Simulation summary

the gas-phase addition RuOF4 + H2O → Ru(OH)2F4 by ωB97M-V//ωB97X-D3(BJ) (remark: not checked against measurements; spin-contaminated) → H(products) − H(reactants) at 298 K 70.8 kJ/mol, reaction free energy ΔG at 100 °C and 1 bar 110.6 kJ/mol, reaction free energy ΔG at 200 °C and 1 bar 121.1 kJ/mol, reaction free energy ΔG at 300 °C and 1 bar 131.3 kJ/mol, reaction free energy ΔG at 400 °C and 1 bar 141.2 kJ/mol
the gas-phase reaction SiClI3 → SiClI2 + I by ωB97M(2)//PBE0-D3(BJ) → 298 K enthalpy of reaction 284.3 kJ/mol
gas-phase reaction Rh(MeCp)(CO)2 + NH3 → Rh(NH2)(CO)2 + MeCpH by ωB97M(2)//PBE0-D3(BJ) (remark: not checked against measurements) → molar enthalpy of reaction, Δ_rH_m, at 298 K 207.2 kJ/mol
gas-phase reaction In(OEt) → InH + MeCHO by PBE0-D3(BJ) (remark: not checked against measurements) → molar enthalpy of reaction, Δ_rH_m, at 298 K 166.1 kJ/mol, reaction entropy at a temperature of 298 K and a pressure of 1 bar 140 J/(mol K)
gas-phase reaction CH2C(OH)CHCO → CH2CCCO + H2O by r2SCAN-D4//PBE0-D3(BJ) (remark: not checked against measurements) → 298 K enthalpy of reaction 124.6 kJ/mol
gas-phase protolysis ScCp3 + HI → ScCp2I + CpH by PW6B95-D3(BJ)//ωB97X-D3(BJ) (remark: the same calculation in ωB97M-V missed its lab check on transition metals' reaction enthalpies) → H(products) − H(reactants) at 298 K -84.1 kJ/mol
the gas-phase reaction SiH2(NMe2)2 + NH3 → SiH(NH2)(NMe2)2 + H2 by ωB97M(2)//PBE0-D3(BJ) → molar enthalpy of reaction, Δ_rH_m, at 298 K -56.9 kJ/mol
gas-phase reaction Ti(C5Me5)(OMe)3 + HF → Ti(C5Me5)F(OMe)2 + MeOH by PBE0-D3(BJ) (remark: not checked against measurements) → molar enthalpy of reaction, Δ_rH_m, at 298 K -46.3 kJ/mol, reaction entropy at a temperature of 298 K and a pressure of 1 bar 31 J/(mol K)
the gas-phase reaction Al(CH3CH(CH2)CH3)2F → AlH(CH3CH(CH2)CH3)F + CH3C(CH2)CH3 by rev-vdW-DF2//PBE0-D3(BJ) (remark: the same calculation in ωB97M-V missed its lab check) → 298 K enthalpy of reaction 95.3 kJ/mol
gas-phase reaction BMe2(NHiPr) → BMe2(NH2) + propene by ωB97M-V//PBE0-D3(BJ) (remark: not checked against measurements) → molar enthalpy of reaction, Δ_rH_m, at 298 K 69.5 kJ/mol, Gibbs free energy of reaction at 298 K and 1 bar 19 kJ/mol, Gibbs free energy of reaction at 500 K and 1 bar -17 kJ/mol, Gibbs free energy of reaction at 700 K and 1 bar -53 kJ/mol
gas-phase reaction Mo(NEt2)6 + H2O → Mo(NEt2)5(OH) + HNEt2 by r2SCAN-D4//PBE0-D3(BJ) (remark: not checked against measurements; a species has a lower, rearranged form) → molar enthalpy of reaction, Δ_rH_m, at 298 K -67.3 kJ/mol
gas-phase reaction CH3C(CH2)NH2 → CH2C(CH2)NH2 + H by RPBE//PBE0-D3(BJ) (remark: not checked against measurements) → 298 K enthalpy of reaction 346.8 kJ/mol